First-principles data

| Compound | Symmetry | Theory | Result |
|---|---|---|---|
| BaRuN | P4_2/mmc, #131 | PBEsol | formation energy -0.26 eV/atom |
| Hf2CSe | P63/mmc | PBEsol | bulk modulus 174 GPa |
| Sr2TeCl2 | P-3m1, #164 | HSE06+D3(BJ) | volume 30.6 Å³/atom |
| GeF4 (germanium tetrafluoride) | I-43m, #217 | PBEsol+D3 | lowest optical phonon at the zone centre (negative if imaginary) 118.3 cm⁻¹ |